Calculated properties

H_i near the interface between amorphous Al<sub>2</sub>O<sub>3</sub> and β-Ga<sub>2</sub>O<sub>3</sub>(-201), 0.2 Å into the β-Ga2O3 from interface 1, bonded to 1 O at charge +1, bonded to 3 Al at charge -1 by r²SCAN (remark: one site in one model; shallow levels aren't counted; includes a wider rearrangement of the stack) -> stable charge across the gap of β-Ga2O3 1 e
water molecule added to amorphous gallium–zinc oxide (Ga:Zn = 1:1), either intact or as two hydroxyl groups, Fermi level at the conduction band minimum, against water vapour by DD-PBE0 (remark: a learned potential made the glass; not checked against measurements, and a related check on crystals missed; without dispersion) -> standard deviation over sites beside voids of the formation energy (charge 0, as two hydroxyls) 0.46 eV, standard deviation over sites beside voids of the formation energy (charge 0, as a whole molecule) 0.19 eV
self-trapped holes (a peroxide at charge +2) in amorphous In-Ga oxide (In:Ga = 1:5), on atoms within a few Å of an O site at the top of the valence band, originally bonded to Ga at 1.77 Å, Ga at 1.78 Å by r²SCAN (remark: a learned potential made the glass; not checked against measurements, and a related check on crystals missed; a single hole may be bound too weakly; one site in one model) -> transition level below conduction band (+2/+1) 1.73 eV, transition level below conduction band (+1/0) 1.87 eV, transition level above valence band (+2/+1) 0.26 eV, transition level above valence band (+1/0) 0.12 eV
near-interface O interstitial at Al<sub>2</sub>O<sub>3</sub> on GaN(0001), 3.2 Å into the GaN from interface 1, the Ga face, (0001), of GaN against Al2O3, bonded to 4 Ga at charge +2, bonded to 2 Ga + 1 N at charge 0 by TASK (remark: one site in one model; a metastable level in HSE06; includes a wider rearrangement of the stack; the defect moves or rebonds away from this site; the same calculation in HSE06 missed its lab check) -> transition level above valence band of GaN (+2/+1) 0.93 eV, transition level above valence band of GaN (+1/0) 0.61 eV
a 4-atom Nb cluster on monolayer WS2, lowest form found, unreacted with the surface by HSE06+D3(BJ)//r²SCAN+rVV10 (remark: the same calculation in r2SCAN+rVV10 missed its lab check) -> binding energy per atom against free atoms (positive if bound) 4.15 eV, energy to split into adsorbed clusters of 2 and 2 atoms 3.48 eV
ZrO<sub>2</sub> on Al<sub>2</sub>O<sub>3</sub> (both amorphous), O atom (bonded to 3 Al at 1.78 to 1.95 Å; 2.8 Å from the defect's centre; 2.8 Å into the amorphous Al2O3 from the interface) at an O vacancy (charge 0; 4.2 Å into the amorphous Al2O3 from the interface) in a stack by HSE06 (remark: one small model of the interface) -> intrinsic-atomic-orbital (IAO) charge of O (ground state) -0.88 e
AlH(CH3)2Cl* + RuCl3* -> Ru(CH3)Cl3* + AlH(CH3)Cl* on Al/Ru-terminated RuAl (110) by harmonic transition-state theory on optB88-vdW//rev-vdW-DF2 (remark: the same calculation in rev-vdW-DF2 missed its lab check on barriers; only an estimate, as no saddle converged) -> log10 of the forward rate constant in s⁻¹ (200 °C, per site at unit coverages) 9.7, log10 of the forward rate constant in s⁻¹ (300 °C, per site at unit coverages) 10.3, log10 of the forward rate constant in s⁻¹ (400 °C, per site at unit coverages) 10.7, log10 of the backward rate constant in s⁻¹ (300 °C, per site at unit coverages) -0.1
an adatom of Si on free-standing monolayer WSi2N4 by r²SCAN+rVV10 + SOC (remark: such values missed their lab check) -> transition level above valence band (+1/0) 0.10 eV, transition level below conduction band (+1/0) 2.12 eV, transition level relative to the vacuum level (+1/0) -5.11 eV, transition level above valence band (0/-1) 1.86 eV, transition level below conduction band (0/-1) 0.37 eV, transition level relative to the vacuum level (0/-1) -3.36 eV
TiN(111) covered by 2/3 ML O + 1/3 ML OH, both on the N sites that continue the bulk lattice, surface O atom (bonded to 3 Ti, and to Hf of the adsorbate; 0.2 Å above the adsorbate-free surface's top heavy atom) beside reacted Hf(NEtMe)4 (turned into C12H35HfN4 (with H3 from the slab, on O)), coverage 0.62 per nm² by r²SCAN on r²SCAN+rVV10 geometries (remark: an idealized termination; other products may be lower; the hole is probably overscreened in this small cell) -> Bader charge of O (with the core hole, counting its charge) -0.85 e
H-passivated Si(100)-2×1 surface made up of H–Si–Si–H dimers, band of the C-C stretch of CH3 bonded to C (mixed with the C-C stretch of CH2 bonded to C and Si; one mode per cell) at the reacting site after the step Si-H* + Si(nPr)Cl3 → Si-Si(nPr)Cl2* + HCl, 1.2 nm² cell by PBEsol (remark: the product may have lower forms) -> mean length of the stretching bonds 1.521 Å
WZ ZnO(0001) between (0001)-oriented titanium plates with no voltage across them, 8 cation planes thick, hcp Ti strained to fit the film, single domain by r²SCAN+rVV10 (remark: not checked against measurements; an electrode reconstructed; an interface reacted; carriers spilled into the film in r2SCAN+rVV10, so barriers and fields reflect a pinned band edge, not the interface) -> out-of-plane zero-field polarization of the structure in the film's middle (counted from the layered hexagonal structure) 87.1 μC/cm², electric displacement field in the film's middle 88.8 μC/cm²
OCH<sub>3</sub>-terminated α-cristobalite SiO<sub>2</sub>(101) (4.9 OCH<sub>3</sub>/nm²), Si atom (in Cl3Si; bonded to 3 Cl, and to O of the surface) of reacted SiCl4 (split into Cl3Si (on O) and CH3Cl (with CH3 from the slab, with no bond to the surface)), coverage 0.61 per nm² by HSE06 ΔSCF on r²SCAN+rVV10 geometries (remark: its lab check passed, but had no case like this; other products may be lower) -> core-level Si 2p3/2 binding energy (from the vacuum level of the adsorbate-free surface, calibrated to one measured line) 108.67 eV, core-level Si 2p3/2 binding-energy shift (relative to the substrate's own line) 1.05 eV
wurtzite ZnO (P63mc), Ag on Zn's site next to Na on Zn's site, charge 0, spin 1, about Cs symmetry, nucleus: Zn with 4 O at 1.95 to 1.96 Å, 3.35 Å from the atom with the most spin, mean of 2 alike by PBEsol on HSE06 geometries -> net spin on the atom (in its Voronoi cell) 0.014 electrons
zinc-blende SiGe, oxygen–vacancy defect pair (O<sub>i</sub>–V<sub>Si</sub>), an ordered alloy, net spin 0 μB at charge 0 and 1 μB at charge -1 by HSE06 (remark: the same atoms are lower as another defect; such barriers missed their lab check, and real ones can be far lower) -> Marcus capture barrier (electron capture at charge 0) 0.39 eV, Marcus capture barrier (hole capture at charge -1) 0.29 eV
SiH<sub>4</sub> on the Si-terminated PtSi(011) surface (axes b < a < c) with a precoverage of 6.3 Cl per nm², 1.58 nm² cell by r²SCAN+rVV10//rev-vdW-DF2 (remark: the same calculation in rev-vdW-DF2 missed its lab check on clean surfaces) -> adsorption energy (negative if bound) -0.19 eV, change in adsorption energy from the clean surface (positive if weaker) 0.05 eV
AlI3 adsorbed on Al/Co-terminated CoAl(110) precovered with 3.3 I per nm², 0.91 nm² cell by rev-vdW-DF2 -> shortest bond from adsorbate Al to surface Co 2.27 Å, shortest bond from adsorbate Al to surface Al 3.03 Å, shortest bond from adsorbate I to surface Co 2.62 Å, shortest bond from adsorbate I to surface Al 3.00 Å, longest Al-I bond length within the adsorbate 3.00 Å